Simulation summary

r²SCAN with semicore states predicts that the 42 In atoms in amorphous InGaZnO_x (In/Ga/Zn molar ratio 3/1/1) (quenched sample no. 5, free of defects) (remark: such values missed their lab check, which had only other elements; a learned potential made the glass) has an overall mean magnitude of the ¹¹⁵In NMR quadrupolar coupling C_Q of 223 MHz, an average magnitude of C_Q(¹¹⁵In) for the 19 In atoms bonded to 5 O of 232 MHz and an average magnitude of C_Q(¹¹⁵In) for the 21 In atoms bonded to 6 O of 211 MHz.
r²SCAN with semicore states predicts that the 12 In atoms in amorphous In-Ga-Zn oxide (In:Ga:Zn = 1:4:1) (defect-free, quenched sample 5) (remark: such values missed their lab check, which had only other elements; a learned potential made the glass) has an overall mean magnitude of the ¹¹⁵In NMR quadrupolar coupling C_Q of 245 MHz, an average magnitude of C_Q(¹¹⁵In) for the 7 In atoms bonded to 5 O of 279 MHz and an average magnitude of C_Q(¹¹⁵In) for the 4 In atoms bonded to 6 O of 202 MHz.
r²SCAN with semicore states predicts that the 54 In atoms in amorphous oxide of In and Ga in the atomic ratio 3:1 (quenched sample no. 5, free of defects) (remark: such values missed their lab check, which had only other elements; a learned potential made the glass) has an overall mean magnitude of the ¹¹⁵In NMR quadrupolar coupling C_Q of 212 MHz, an average magnitude of C_Q(¹¹⁵In) for the 16 In atoms bonded to 5 O of 235 MHz, an average magnitude of C_Q(¹¹⁵In) for the 34 In atoms bonded to 6 O of 203 MHz and an average magnitude of C_Q(¹¹⁵In) for the 3 In atoms bonded to 7 O of 160 MHz.
r²SCAN with semicore states predicts that the 30 In atoms in amorphous InGaZnO_x (In/Ga/Zn molar ratio 5/1/6) (quenched sample no. 6, free of defects) (remark: such values missed their lab check, which had only other elements; a learned potential made the glass) has an overall mean magnitude of the ¹¹⁵In NMR quadrupolar coupling C_Q of 209 MHz, an average magnitude of C_Q(¹¹⁵In) for the 17 In atoms bonded to 5 O of 230 MHz and an average magnitude of C_Q(¹¹⁵In) for the 13 In atoms bonded to 6 O of 181 MHz.
r²SCAN with semicore states gives the 36 In atoms in amorphous In-Ga-Zn oxide (In:Ga:Zn = 2:1:1) (defect-free, quenched sample 8) (remark: such values missed their lab check, which had only other elements; a learned potential made the glass) an overall mean magnitude of the ¹¹⁵In NMR quadrupolar coupling C_Q of 198 MHz, an average magnitude of C_Q(¹¹⁵In) for the 8 In atoms bonded to 5 O of 204 MHz and an average magnitude of C_Q(¹¹⁵In) for the 25 In atoms bonded to 6 O of 194 MHz.
r²SCAN with semicore states gives the 48 In atoms in amorphous oxide of In and Zn in the atomic ratio 2:1 (quenched sample no. 3, free of defects) (remark: such values missed their lab check, which had only other elements; a learned potential made the glass) an overall mean magnitude of the ¹¹⁵In NMR quadrupolar coupling C_Q of 221 MHz, an average magnitude of C_Q(¹¹⁵In) for the 23 In atoms bonded to 5 O of 249 MHz and an average magnitude of C_Q(¹¹⁵In) for the 24 In atoms bonded to 6 O of 189 MHz.